DFT results

Mg3Y3Zn2Al (P-62m) | r2SCAN meta-GGA | lattice constant a: 7.640 Å | lattice constant c: 4.110 Å | density: 3.976 g/cm³ | mean distance to the nearest neighbour: 2.923 Å | shortest distance between two atoms: 2.809 Å
Nb4Ba3O12 (Im-3m) | SOGGA (remark: doubtful: the k-mesh, or the interpolation on it, may be too coarse) | density of states within about 0.4 eV of the Fermi level: 0.173 states/eV per atom
Zn2CoSc3 (P4/mmm), neutral vacant Sc site (VSc) (next to 4 Co, 6 Sc and 4 Zn), 24-atom cell, from the pure elements | DFT (PBEsol) | formation energy: 2.4 eV
Ga3Zn3V (R-3m) | DFT-LDA | bulk modulus: 121 GPa
InZn2La2 (P4/mbm) | r2SCAN+D3(BJ)+SOC | density of states within about 0.4 eV of the Fermi level: 0.760 states/eV per atom
Pd3Mg2Si (R-3m), Ge-on-Si substitution (GeSi), 1 in 4 | HSE06 hybrid DFT | substitution energy: 0.3 eV
Ga2Ru3Mg3B (P31m), Si-on-Ga substitution (SiGa), 1 in 6 | BEEF-vdW | density of states within about 0.4 eV of the Fermi level: 0.429 states/eV per atom
(100) TcCs2Br4I2 surface (I4/mmm), 15.5 Å film | rev-vdW-DF2 (remark: doubtful: it includes the strain energy of another functional's geometry) | surface energy: 0.2 J/m2
(101) CuPt5Co4 surface (P4/mmm), 10.6 Å film | HSE06 hybrid DFT | calculated band gap: 0.0 eV
InBi (indium bismuthide) (P4/nmm), (101) slab, 6.9 Å film | HSE06 hybrid DFT (remark: doubtful) | density of states within about 0.2 eV of the Fermi level: 0.138 states/eV per atom
SrHN (Pnma), (010) surface, 5.8 Å film | TASK | ionization potential: 2.2 eV
SnZrSe4 (Imm2) | rVV10 | lowest optical phonon at the zone centre (negative if imaginary): 46.67 cm⁻¹
AgNi15B8 (Imm2) | DFT (PBEsol) | density of states within about 0.4 eV of the Fermi level: 0.613 states/eV per atom
CaRuCoAs2 (I-4m2) | OFR2 | density of states within about 0.2 eV of the Fermi level: 0.434 states/eV per atom
D019 YMg3, neutral H interstitial (H_i), 24-atom cell, Mg-rich | DFT-LDA (remark: doubtful: it includes the strain energy of another functional's geometry) | formation energy: -0.8 eV
(110) Ni2PtCo2 surface (I4/mmm), 5.5 Å film | HSE06 hybrid DFT (remark: doubtful: the run may have ended in a false, metastable or unconverged electronic or spin state) | work function: 4.7 eV